First-principles data

compound; case; theory; remark; result
gas-phase reaction Ni(acac)2 + SiH2I2 → Ni(acac)I + SiH2IOC(CH3)(CHC(CH3)(O)); acac: acetylacetonate; transition-state theory with Eckart tunneling on ωB97M-V//ωB97X-D3(BJ); "not checked against measurements; a ground state's spin is unsure; overstated, as the saddle lies below the reactants"; "high-pressure-limit log₁₀(reaction efficiency per collision) at 100 °C -8.2; high-pressure-limit log₁₀(reaction efficiency per collision) at 200 °C -8.1; high-pressure-limit log₁₀(reaction efficiency per collision) at 300 °C -8.0; high-pressure-limit log₁₀(reaction efficiency per collision) at 400 °C -7.9"
gas-phase formation of GeH2(CH3)2 and AlH(CH3)2 from GeH3CH3 and Al(CH3)3 via ligand exchange; -; transition-state theory with Eckart tunneling on ωB97M-V//ωB97X-D3(BJ); not checked against measurements; "high-pressure-limit log₁₀(reaction efficiency per collision) at 100 °C -20.4; high-pressure-limit log₁₀(reaction efficiency per collision) at 200 °C -17.2; high-pressure-limit log₁₀(reaction efficiency per collision) at 300 °C -15.1; high-pressure-limit log₁₀(reaction efficiency per collision) at 400 °C -13.6"
gas-phase oxidative addition of CH3CH2I to the acetylacetonate complex Rh(C2H4)2(acac), yielding the iodine-bearing product Rh(C2H4)2(C2H5)(acac)I; acac: acetylacetonate; transition-state theory with Eckart tunneling on ωB97M-V//ωB97X-D3(BJ); "this method missed its lab check on rates; may be far slower at low pressure; backside and radical paths weren't searched"; "high-pressure-limit log₁₀(reaction efficiency per collision) at 100 °C -26.2; high-pressure-limit log₁₀(reaction efficiency per collision) at 200 °C -21.9; high-pressure-limit log₁₀(reaction efficiency per collision) at 300 °C -19.1; high-pressure-limit log₁₀(reaction efficiency per collision) at 400 °C -17.0"
gas-phase silylation Co(acac)2 + Si2H6 → Co(SiH3)(acac) + SiH3OC(CH3)(CHC(CH3)(O)); acac: acetylacetonate; transition-state theory with Eckart tunneling on ωB97M-V//ωB97X-D3(BJ); not checked against measurements; "high-pressure-limit log₁₀(reaction efficiency per collision) at 100 °C -21.1; high-pressure-limit log₁₀(reaction efficiency per collision) at 200 °C -17.8; high-pressure-limit log₁₀(reaction efficiency per collision) at 300 °C -15.7; high-pressure-limit log₁₀(reaction efficiency per collision) at 400 °C -14.1"
reaction of Ti(OH)Cl3 with H2O to form Ti(OH)2Cl2 and HCl in the gas phase; -; transition-state theory with Eckart tunneling on ωB97M-V//ωB97X-D3(BJ); this method missed its lab check on rates; "high-pressure-limit log₁₀(reaction efficiency per collision) at 100 °C -10.0; high-pressure-limit log₁₀(reaction efficiency per collision) at 200 °C -9.0; high-pressure-limit log₁₀(reaction efficiency per collision) at 300 °C -8.2; high-pressure-limit log₁₀(reaction efficiency per collision) at 400 °C -7.7"
homogeneous gas reaction in which CuI oxidatively adds CH4 to afford CuH(CH3)I; -; transition-state theory with Eckart tunneling on ωB97M-V//ωB97X-D3(BJ); "this method missed its lab check on rates; needs a change of spin, so may be far slower; may be far slower at low pressure; a path in another spin may be far faster"; "decadic logarithm of the limiting high-pressure reaction probability per collision for the S = 1 pathway at 100 °C -52.2; decadic logarithm of the limiting high-pressure reaction probability per collision for the S = 1 pathway at 200 °C -41.5; decadic logarithm of the limiting high-pressure reaction probability per collision for the S = 1 pathway at 300 °C -34.4; decadic logarithm of the limiting high-pressure reaction probability per collision for the S = 1 pathway at 400 °C -29.4"
the gas-phase ligand exchange GeH4 + AlI3 → GeH3I + AlHI2; -; transition-state theory with Eckart tunneling on ωB97M-V//ωB97X-D3(BJ); not checked against measurements; "high-pressure-limit log₁₀(reaction efficiency per collision) at 100 °C -16.1; high-pressure-limit log₁₀(reaction efficiency per collision) at 200 °C -13.5; high-pressure-limit log₁₀(reaction efficiency per collision) at 300 °C -11.8; high-pressure-limit log₁₀(reaction efficiency per collision) at 400 °C -10.6"
gas-phase ligand exchange Ru(dmpd)2 + AlCl3 → Ru(dmpd)Cl + Al(dmpd)Cl2; dmpd: 2,4-dimethylpentadienyl; transition-state theory with Eckart tunneling on ωB97M-V//ωB97X-D3(BJ); "not checked against measurements; in ωB97M-V at 300 °C it's limited by the products' separation, so only an upper bound; overstated, as the saddle lies below the reactants"; "high-pressure-limit log₁₀(reaction efficiency per collision) at 100 °C -16.8; high-pressure-limit log₁₀(reaction efficiency per collision) at 200 °C -12.8; high-pressure-limit log₁₀(reaction efficiency per collision) at 300 °C -10.2; high-pressure-limit log₁₀(reaction efficiency per collision) at 400 °C -8.4"
homogeneous gas reaction in which IrCl(CO)2 oxidatively adds SiH2Cl2 to afford Ir(SiH2Cl)Cl2(CO)2; -; transition-state theory with Eckart tunneling on ωB97M-V//ωB97X-D3(BJ); "this method missed its lab check on rates; overstated, as the saddle lies below the reactants; may be far slower at low pressure"; "high-pressure-limit log₁₀(reaction efficiency per collision) at 100 °C -1.3; high-pressure-limit log₁₀(reaction efficiency per collision) at 200 °C -2.3; high-pressure-limit log₁₀(reaction efficiency per collision) at 300 °C -2.9"
the gas-phase abstraction Ru(CH3)Cp(CO)2 + CH3 → Ru(CH2)Cp(CO)2 + CH4; -; transition-state theory with Eckart tunneling on ωB97M-V//ωB97X-D3(BJ); not checked against measurements; "high-pressure-limit log₁₀(reaction efficiency per collision) at 100 °C -9.5; high-pressure-limit log₁₀(reaction efficiency per collision) at 200 °C -8.6; high-pressure-limit log₁₀(reaction efficiency per collision) at 300 °C -7.9; high-pressure-limit log₁₀(reaction efficiency per collision) at 400 °C -7.3"
gas-phase protolysis WH2Cp2 + HN(CH3)2 → WH(N(CH3)2)Cp2 + H2; -; transition-state theory with Eckart tunneling on ωB97M-V//ωB97X-D3(BJ); this method missed its lab check on rates; "high-pressure-limit log₁₀(reaction efficiency per collision) at 100 °C -43.2; high-pressure-limit log₁₀(reaction efficiency per collision) at 200 °C -35.2; high-pressure-limit log₁₀(reaction efficiency per collision) at 300 °C -30.0; high-pressure-limit log₁₀(reaction efficiency per collision) at 400 °C -26.3"
gas-phase formation of AlHF2 and SiF(CH3)3 from AlF3 and SiH(CH3)3 via ligand exchange; -; transition-state theory with Eckart tunneling on ωB97M-V//ωB97X-D3(BJ); not checked against measurements; "high-pressure-limit log₁₀(reaction efficiency per collision) at 100 °C -6.2; high-pressure-limit log₁₀(reaction efficiency per collision) at 200 °C -5.9; high-pressure-limit log₁₀(reaction efficiency per collision) at 300 °C -5.8; high-pressure-limit log₁₀(reaction efficiency per collision) at 400 °C -5.6"
gas-phase abstraction Ru(dmbd)(CO)3 + Br → Ru(CH3C(CH2)C(CH2)CH2)(CO)3 + HBr; dmbd: 2,3-dimethylbutadiene; transition-state theory with Eckart tunneling on ωB97M-V//ωB97X-D3(BJ); not checked against measurements; "high-pressure-limit log₁₀(reaction efficiency per collision) at 100 °C -7.1; high-pressure-limit log₁₀(reaction efficiency per collision) at 200 °C -6.3; high-pressure-limit log₁₀(reaction efficiency per collision) at 300 °C -5.7; high-pressure-limit log₁₀(reaction efficiency per collision) at 400 °C -5.2"
the gas-phase protolysis BBr3 + H2O2 → BBr2OOH + HBr; -; transition-state theory with Eckart tunneling on ωB97M-V//ωB97X-D3(BJ); this method missed its lab check on rates; "high-pressure-limit log₁₀(reaction efficiency per collision) at 100 °C -9.8; high-pressure-limit log₁₀(reaction efficiency per collision) at 200 °C -8.8; high-pressure-limit log₁₀(reaction efficiency per collision) at 300 °C -8.1; high-pressure-limit log₁₀(reaction efficiency per collision) at 400 °C -7.6"
reaction of SiH2Cl2 with HBr to form SiH2BrCl and HCl in the gas phase; -; transition-state theory with Eckart tunneling on ωB97M-V//ωB97X-D3(BJ); this method missed its lab check on rates; "high-pressure-limit log₁₀(reaction efficiency per collision) at 100 °C -23.9; high-pressure-limit log₁₀(reaction efficiency per collision) at 200 °C -19.6; high-pressure-limit log₁₀(reaction efficiency per collision) at 300 °C -16.7; high-pressure-limit log₁₀(reaction efficiency per collision) at 400 °C -14.7"
gas-phase reaction NH3 + SiCl(OSiH3)3 → HCl + Si(NH2)(OSiH3)3; "second reactant: a molecular model of a chloride; surface modeled: silica"; transition-state theory with Eckart tunneling on ωB97M-V//ωB97X-D3(BJ); not checked against measurements; "high-pressure-limit log₁₀(reaction efficiency per collision) at 100 °C -10.7; high-pressure-limit log₁₀(reaction efficiency per collision) at 200 °C -9.6; high-pressure-limit log₁₀(reaction efficiency per collision) at 300 °C -8.8; high-pressure-limit log₁₀(reaction efficiency per collision) at 400 °C -8.2"
gas-phase reaction between ScBr3 and CH3 yielding ScBr2 and CH3Br by abstraction; -; transition-state theory with Eckart tunneling on ωB97M-V//ωB97X-D3(BJ); "not checked against measurements; in ωB97M-V at 300 °C it's limited by the products' separation, so only an upper bound"; "high-pressure-limit log₁₀(reaction efficiency per collision) at 100 °C -16.1; high-pressure-limit log₁₀(reaction efficiency per collision) at 200 °C -12.8; high-pressure-limit log₁₀(reaction efficiency per collision) at 300 °C -10.8; high-pressure-limit log₁₀(reaction efficiency per collision) at 400 °C -9.5"
reaction of RuF5 with HBr to form RuBrF4 and HF in the gas phase; -; transition-state theory with Eckart tunneling on ωB97M-V//ωB97X-D3(BJ); "this method missed its lab check on rates; in ωB97M-V at 300 °C it's limited by collisions, so only an upper bound; overstated, as the saddle lies below the reactants"; "high-pressure-limit log₁₀(reaction efficiency per collision) at 100 °C 0.0; high-pressure-limit log₁₀(reaction efficiency per collision) at 200 °C 0.0; high-pressure-limit log₁₀(reaction efficiency per collision) at 300 °C -0.1; high-pressure-limit log₁₀(reaction efficiency per collision) at 400 °C -0.3"
gas-phase formation of Ta(CH3O)4(SiH3) and CH3OH from Ta(CH3O)5 and SiH4 by silylation; -; transition-state theory with Eckart tunneling on ωB97M-V//ωB97X-D3(BJ); not checked against measurements; "high-pressure-limit log₁₀(reaction efficiency per collision) at 100 °C -23.2; high-pressure-limit log₁₀(reaction efficiency per collision) at 200 °C -19.2; high-pressure-limit log₁₀(reaction efficiency per collision) at 300 °C -16.6; high-pressure-limit log₁₀(reaction efficiency per collision) at 400 °C -14.7"
reaction of WBr5 with HI to form WBr4I and HBr in the gas phase; -; transition-state theory with Eckart tunneling on ωB97M-V//ωB97X-D3(BJ); "this method missed its lab check on rates; strong spin-orbit coupling is left out"; "high-pressure-limit log₁₀(reaction efficiency per collision) at 100 °C -7.9; high-pressure-limit log₁₀(reaction efficiency per collision) at 200 °C -7.2; high-pressure-limit log₁₀(reaction efficiency per collision) at 300 °C -6.7; high-pressure-limit log₁₀(reaction efficiency per collision) at 400 °C -6.3"
reaction of WOCl4 with PH3 to form WO(PH2)Cl3 and HCl in the gas phase; -; transition-state theory with Eckart tunneling on ωB97M-V//ωB97X-D3(BJ); this method missed its lab check on rates; "high-pressure-limit log₁₀(reaction efficiency per collision) at 100 °C -14.7; high-pressure-limit log₁₀(reaction efficiency per collision) at 200 °C -12.5; high-pressure-limit log₁₀(reaction efficiency per collision) at 300 °C -11.0; high-pressure-limit log₁₀(reaction efficiency per collision) at 400 °C -10.0"
gas-phase ligand exchange Ir(acac)3 + AlH3 → IrH(acac)2 + AlH2(acac); acac: acetylacetonate; transition-state theory with Eckart tunneling on ωB97M-V//ωB97X-D3(BJ); "not checked against measurements; in ωB97M-V at 300 °C it's limited by collisions, so only an upper bound; part of the path wasn't followed, so the barrier may be higher; a far lower saddle may exist; overstated, as the saddle lies below the reactants"; "high-pressure-limit log₁₀(reaction efficiency per collision) at 100 °C 0.0; high-pressure-limit log₁₀(reaction efficiency per collision) at 200 °C 0.0; high-pressure-limit log₁₀(reaction efficiency per collision) at 300 °C -0.1; high-pressure-limit log₁₀(reaction efficiency per collision) at 400 °C -0.3"
gas-phase reaction MoCp2 + SiH3NHSiH3 → MoH(N(SiH3)2)Cp2; "second reactant: a molecular model of an imide bridge; surface modeled: silicon nitride"; transition-state theory with Eckart tunneling on ωB97M-V//ωB97X-D3(BJ); "not checked against measurements; needs a change of spin, so may be far slower; another path, which needs no crossing of spins, may set the rate"; "log10 of the per-collision reaction probability for the singlet pathway at 100 °C in the high-pressure limit -14.4; log10 of the per-collision reaction probability for the singlet pathway at 200 °C in the high-pressure limit -12.8; log10 of the per-collision reaction probability for the singlet pathway at 300 °C in the high-pressure limit -11.7; log10 of the per-collision reaction probability for the singlet pathway at 400 °C in the high-pressure limit -10.9"
reaction of Zr(OH)F3 with H2O to form Zr(OH)2F2 and HF in the gas phase; -; transition-state theory with Eckart tunneling on ωB97M-V//ωB97X-D3(BJ); this method missed its lab check on rates; "high-pressure-limit log₁₀(reaction efficiency per collision) at 100 °C -6.3; high-pressure-limit log₁₀(reaction efficiency per collision) at 200 °C -5.2; high-pressure-limit log₁₀(reaction efficiency per collision) at 300 °C -4.7; high-pressure-limit log₁₀(reaction efficiency per collision) at 400 °C -4.5"
reaction of SiF2I2 with HI to form SiFI3 and HF in the gas phase; -; transition-state theory with Eckart tunneling on ωB97M-V//ωB97X-D3(BJ); this method missed its lab check on rates; "high-pressure-limit log₁₀(reaction efficiency per collision) at 100 °C -28.8; high-pressure-limit log₁₀(reaction efficiency per collision) at 200 °C -23.7; high-pressure-limit log₁₀(reaction efficiency per collision) at 300 °C -20.3; high-pressure-limit log₁₀(reaction efficiency per collision) at 400 °C -18.0"
ligand-exchange reaction SiH(CH3)2(N(CH3)2) + BH3 → SiH2(CH3)(N(CH3)2) + BH2CH3 in the gas phase; -; transition-state theory with Eckart tunneling on ωB97M-V//ωB97X-D3(BJ); "not checked against measurements; the pair may be trapped as a complex"; "high-pressure-limit log₁₀(reaction efficiency per collision) at 100 °C -10.4; high-pressure-limit log₁₀(reaction efficiency per collision) at 200 °C -9.3; high-pressure-limit log₁₀(reaction efficiency per collision) at 300 °C -8.6; high-pressure-limit log₁₀(reaction efficiency per collision) at 400 °C -8.1"
gas-phase formation of GeH3SiCl3 and SiHCl3 from GeH4 and Si2Cl6 by silylation; -; transition-state theory with Eckart tunneling on ωB97M-V//ωB97X-D3(BJ); not checked against measurements; "high-pressure-limit log₁₀(reaction efficiency per collision) at 100 °C -42.3; high-pressure-limit log₁₀(reaction efficiency per collision) at 200 °C -34.2; high-pressure-limit log₁₀(reaction efficiency per collision) at 300 °C -28.8; high-pressure-limit log₁₀(reaction efficiency per collision) at 400 °C -25.1"
the gas-phase silylation MoBr4 + SiHCl3 → Mo(SiCl3)Br3 + HBr; -; transition-state theory with Eckart tunneling on ωB97M-V//ωB97X-D3(BJ) (ωB97X-V for some structures); not checked against measurements; "high-pressure-limit log₁₀(reaction efficiency per collision) at 100 °C -25.9; high-pressure-limit log₁₀(reaction efficiency per collision) at 200 °C -21.4; high-pressure-limit log₁₀(reaction efficiency per collision) at 300 °C -18.5; high-pressure-limit log₁₀(reaction efficiency per collision) at 400 °C -16.4"
reaction of SiBr4 with CH3SH to form SiBr3SCH3 and HBr in the gas phase; -; transition-state theory with Eckart tunneling on ωB97M-V//ωB97X-D3(BJ); "this method missed its lab check on rates; part of the path wasn't followed, so the barrier may be higher"; "high-pressure-limit log₁₀(reaction efficiency per collision) at 100 °C -21.0; high-pressure-limit log₁₀(reaction efficiency per collision) at 200 °C -17.6; high-pressure-limit log₁₀(reaction efficiency per collision) at 300 °C -15.4; high-pressure-limit log₁₀(reaction efficiency per collision) at 400 °C -13.8"
gas-phase formation of VO(SiCl3)Cl2 and SiCl4 from VOCl3 and Si2Cl6 by silylation; -; transition-state theory with Eckart tunneling on ωB97M-V//ωB97X-D3(BJ); not checked against measurements; "high-pressure-limit log₁₀(reaction efficiency per collision) at 100 °C -37.8; high-pressure-limit log₁₀(reaction efficiency per collision) at 200 °C -31.1; high-pressure-limit log₁₀(reaction efficiency per collision) at 300 °C -26.7; high-pressure-limit log₁₀(reaction efficiency per collision) at 400 °C -23.6"
gas-phase protolysis Ru(EtCp)(dmpd) + HI → Ru(dmpd)I + EtCpH; EtCpH: 1-ethylcyclopentadiene, dmpd: 2,4-dimethylpentadienyl; transition-state theory with Eckart tunneling on ωB97M-V//ωB97X-D3(BJ); "this method missed its lab check on rates; a structure keeps a stray imaginary mode; a lower saddle may exist"; "high-pressure-limit log₁₀(reaction efficiency per collision) at 100 °C -27.0; high-pressure-limit log₁₀(reaction efficiency per collision) at 200 °C -22.1; high-pressure-limit log₁₀(reaction efficiency per collision) at 300 °C -19.0; high-pressure-limit log₁₀(reaction efficiency per collision) at 400 °C -16.7"
the gas-phase protolysis BCl(OH)2 + H2O → B(OH)3 + HCl; -; transition-state theory with Eckart tunneling on ωB97M-V//ωB97X-D3(BJ); this method missed its lab check on rates; "high-pressure-limit log₁₀(reaction efficiency per collision) at 100 °C -10.9; high-pressure-limit log₁₀(reaction efficiency per collision) at 200 °C -9.5; high-pressure-limit log₁₀(reaction efficiency per collision) at 300 °C -8.5; high-pressure-limit log₁₀(reaction efficiency per collision) at 400 °C -7.8"